PBEsol on rescaled r²SCAN geometries gives the bound F–vacancy pair, with the vacancy on the Si site, in cobalt disilicide (Fm-3m, #225) (F with 1 Si and 2 Co neighbors) (remark: not checked against measurements) a vacancy trapping energy of interstitial fluorine neglecting zero-point energy (positive when trapping is favorable) of 1.17 eV and an Eb(F–vacancy) for interstitial F (positive = bound, incl. r²SCAN ZPE) of 1.15 eV.
HSE06 on r²SCAN geometries gives an O atom (bonded to 2 Ga and 1 Zn; to 2 Ga and 2 Zn without the defect; 3.95 Å from the defect) at interstitial H (charge +1; as a hydroxyl; nearest metals Zn at 2.4 Å, Zn at 2.4 Å, Zn at 2.4 Å, Zn at 2.7 Å and Ga at 2.7 Å) in amorphous Ga-Zn oxide (Ga:Zn = 1:1) (remark: such values missed their lab check; a learned potential made the glass) a ¹⁷O C_Q of 5.49 MHz.
PBEsol ΔSCF on HSE06 geometries gives an O atom (bonded to 2 Al at 1.83 to 1.85 Å and 1 Ga at 2.02 Å; 4.4 Å from the defect's centre; 1.0 Å into the amorphous Al2O3 from the interface) at an O vacancy (charge +2; 0.8 Å into the β-Ga2O3 from the interface) in a stack of amorphous Al2O3 on β-Ga2O3(-201) (remark: atoms' shifts narrowly missed their lab check; one small model of the interface; the glass has partly ordered; includes a wider rearrangement of the stack; includes this model's interface dipole) an O 1s core-level binding-energy shift vs. the mean line in undefected β-Ga2O3 of 0.86 eV, an initial-state part of the O 1s shift (relative to the mean line inside the β-Ga2O3 without the defect) of 0.44 eV and a final-state (screening) part of the O 1s shift (relative to the mean line inside the β-Ga2O3 without the defect) of 0.42 eV.
r2SCAN predicts that interstitial H in amorphous In-Sn oxide (In:Sn = 5:1) (155-atom sample no. 2, Fermi level at the conduction band minimum, against ½H2) (remark: a learned potential made the glass; not checked against measurements) has a lowest formation energy over sites at charge -1, considering only hydride configurations at -1 of 1.13 eV.
r2SCAN gives a missing Zn atom paired with an Ag dopant on a Zn site (VZn–AgZn) in wurtzite zinc oxide (spin state with total moment 1 μB for defect charge -2 and 0 μB for defect charge -3) (remark: the pair isn't bound at some charges; one charge would lose its carrier to a band; such barriers missed their lab check, and real ones can be far lower) a classical barrier for electron capture at charge state -2 (configuration-coordinate diagram) of 0.42 eV, a Marcus activation energy for electron capture by the defect in charge state -2 of 0.40 eV and an Eb (Marcus), hole capture, q = -3 of 0.28 eV.
HSE06 ΔSCF on r²SCAN geometries gives Ta on Ga's site in CuAu-I ordered InGaAs2 (P-4m2) (In and Ga in alternate (001) planes (the real alloy is mostly random), charge +2, atom: Ga with 4 As at 2.46 to 2.56 Å, 4.2 Å from the defect) (remark: such values missed their lab check, which had only other elements; one k-point can split like atoms by about 0.3 eV) a ΔBE(Ga 2p) vs. defect-free bulk of 0.49 eV.
r²SCAN+rVV10//rev-vdW-DF2 predicts that the reaction Pt(CH3)3(Cp)* → Pt(CH2)(CH3)2(Cp)* + H* on Pt(111) (remark: the same calculation in rev-vdW-DF2 missed its lab check) has an ETS − EIS, with the adsorbed reactant as initial state of 0.90 eV and a TS energy vs. gas-phase reactant of -0.76 eV.
LAK on r²SCAN geometries gives an O atom (bonded to 3 In and 1 Zn; 2.89 Å from the defect) at an O vacancy with one H 3.7 Å away (charge -1; as H on metal; the missing O was bonded to 3 In; the metals nearest to the vacant site are In at 1.9 Å, In at 2.0 Å, In at 2.4 Å, In at 2.7 Å and Zn at 4.0 Å) in amorphous In-Zn-O with In:Zn = 5:1 (remark: such values missed their lab check; a learned potential made the glass; the structure isn't a minimum in HSE06; it may ionize in a larger cell; metals trap two of the electrons, and in HSE06 such forms are almost never as stable as charge +1) a ¹⁷O C_Q of 1.18 MHz.